- monoclinic Nb₃BiO₉ [P2₁/m]: DFT-HSE06 calculated band gap 3.4 eV